When Al2NP [#156] is calculated with HSE06, the calculated smallest direct gap is 0.182 eV.